DFT results

When Ba<sub>3</sub>Ta<sub>2</sub>O<sub>8</sub> (R-3m) is calculated with r2SCAN+rVV10, the mean electron mass is 0.44 electron masses.
We ran r2SCAN meta-GGA on TiVMo<sub>2</sub>O<sub>6</sub> (R3) (remark: doubtful) and found that its net moment is 0.1 μB per atom.
When InGa<sub>5</sub>Sb<sub>6</sub> (P-4m2) is calculated with GGA-PBEsol, the bulk modulus is 49 GPa.
We ran GGA-PBEsol on Mg2NiPd3Al2 (I4mm) and found that its energy of formation is -0.7 eV per atom.